First-principles data

Q: What does PBEsol on HSE06 geometries give for Mg on the Zr site adjacent to Y on the Zr site in monoclinic ZrO₂ (charge 0, spin 1/2, about C1 symmetry, nucleus: Zr with 7 O at 2.11 to 2.28 Å, 3.12 Å from the atom with the most spin) (remark: the isotropic part lacks core polarization)?
A: The anisotropic component (A∥ − A_iso)/2 of the ⁹¹Zr hyperfine tensor is -0.43 MHz.